Task: estimate the r2SCAN meta-GGA result for an O atom (bonded to 1 In, 1 Ga and 2 Zn at 1.93 to 2.22 Å) in amorphous phase of In-Ga-Zn-O with 2:1:2 cation stoichiometry (no defects, quench #2) (remark: such values missed their lab check; a learned potential made the glass).
Answer: ¹⁷O quadrupole coupling constant (C_Q) 3.51 MHz and asymmetry parameter of the nuclear quadrupole interaction 0.59